With DD-PBE0 on HSE06 geometries, we obtain for a Sr_La-H_i pair in hexagonal La2O3 (charge -1, spin 1/2, about Cs symmetry, nucleus: La with 7 O at 2.32 to 2.77 Å, 4.78 Å from the atom with the most spin, mean of 2 alike) (remark: this charge is never the stable one; the isotropic part lacks core polarization) a ¹³⁹La Fermi contact hyperfine coupling of 25.0 MHz and an axial component T of the ¹³⁹La A-tensor (A∥ = a_iso + 2T) of 3.84 MHz.